DFT (r2SCAN) run on Sc2Ti2BiSb (I4mm) finished: Ti–Sb nearest-neighbor distance = 2.91 Å, Sc–Sb nearest-neighbor distance = 2.96 Å, Sc–Bi nearest-neighbor distance = 2.98 Å
DFT (r2SCAN) run on MgAg2Zn (Fm-3m) finished: Ag–Zn nearest-neighbor distance = 2.78 Å, Mg–Ag nearest-neighbor distance = 2.78 Å
r2SCAN+rVV10 run on C5H6N2 (P212121) finished: H–N nearest-neighbor distance = 1.01 Å, C–H nearest-neighbor distance = 1.08 Å, C–N nearest-neighbor distance = 1.34 Å
r2SCAN+rVV10 run on Sc2I3 (C2/m) finished: Sc–I nearest-neighbor distance = 2.85 Å